First-principles data

* trigonal Ru2IrO6 [No. 164], +0.8% (0001) biaxial strain: DFT-HSE06 D(E) averaged from about 0.2 eV below to about 0.2 eV above EF 0.222 states/eV per atom
* Rh2Mg2Sn [P-3m1]: rev-vdW-DF2 volume per atom 18.5 Å^3/atom
* rhombohedral TiNiO3 [No. 161]: MACE-MPA-0 (machine-learned potential) (remark: not the ground state) bulk modulus B0 172 GPa
* triclinic C6H4F4Br2N2 [No. 2]: HSE06+D3 density ρ 2.256 g/cc, avg. NN distance rNN 1.291 angstrom, a-axis length 6.123 angstrom, b 5.996 angstrom, c-axis length 7.554 angstrom, avg. 1NN shell distance (Br site) 1.924 angstrom
* trigonal PbHg2STe2 [No. 156]: DFT-PBEsol second-order elastic constant C44 12.55 GPa, polycrystalline Poisson's ratio ν (Hill average) 0.323, polycrystalline longitudinal sound velocity 2.407 km s⁻¹, polycrystalline transverse sound velocity 1.230 km s⁻¹, Debye characteristic temperature from elastic data 128.7 K
* Cs2AgRhCl6 [Fm-3m]: HSE06+BSE 50th-percentile optical transition energy 6.214 eV
* In3AlP2As2 [P1], on the lattice of In3AlP2Sb2: DFT-HSE06 calculated smallest direct gap 0.700 eV
* tetragonal Ba2Fe2OSe2F2 [No. 139]: OFR2 (remark: doubtful: it includes the strain energy of another functional's geometry) enthalpy of formation -2.09 eV atom⁻¹
* hexagonal Cu10AlPt [No. 189]: revTPSS D(E) averaged from about 0.4 eV below to about 0.4 eV above EF 0.359 states/eV per atom
* tetragonal BaIn6Al2 [No. 123]: DFT-PBEsol volume per atom 25.8 Å^3/atom
* tetragonal CuHg2GaTe4 [No. 121]: PET-OMat-S (machine-learned potential) volume per atom 32.3 Å^3/atom
* Rb3CrSe4 [I-43m]: SevenNet-l3i5 (machine-learned potential) (remark: without LO-TO splitting) highest optical phonon frequency at Γ 357 cm⁻¹
* CaIn2Sb [P4/mmm], on the lattice of CaIn2Bi: AM05 (remark: doubtful) ⟨vF⟩ 7.189 10⁵ m/s
* monoclinic CuPtCo2O4 [No. 13]: PBEsol+DMFT maximum long-time d-shell magnetic moment in the paramagnetic phase 0.038 μ_B, largest instantaneous d-shell moment m_inst 1.047 μ_B, QP mass enhancement 1.033
* orthorhombic Ga3AlP2As2 [No. 42], +1.5% (100) biaxial strain: DFT-HSE06 longest P bond length in the first coordination shell 2.413 angstrom, strain component in the direction normal to (100) -0.710 %
* tetragonal Mg3WPd12 [No. 123]: SevenNet-l3i5 (machine-learned potential) bulk modulus B0 144 GPa